ScCu2InO4 (P-3m1, No. 164) / HSEsol / theoretical maximum gap around the Fermi energy 1.966 eV / theoretical energy gap between occupied and unoccupied states 1.966 eV
alpha-PbO2-type titanium dioxide (001) surface, 7.3 Å film / LDA+U / CBM depth below vacuum 4.28 eV; vs lab value: TiO2 (rutile, P42/mnm): electron affinity = 4 eV